Crystal; Space group; System; Theory; Remark; Nearest-neighbour Zn–O distance, charge state +2 [Å]; Zn dopant offset from the lattice site at q = +2 [Å]; Nearest-neighbour Zn–O distance, charge state +1 [Å]; Zn dopant offset from the lattice site at q = +1 [Å]; Nearest-neighbour Zn–O distance, charge state 0 [Å]; Zn dopant offset from the lattice site at q = 0 [Å]
Al2MgO4 spinel; No. 227; substitutional Zn impurity at the Mg site (ZnMg); DD-RSH-CAM; this charge state isn't settled; 1.82; 0.48; 1.88; 0.27; 1.96; 0.00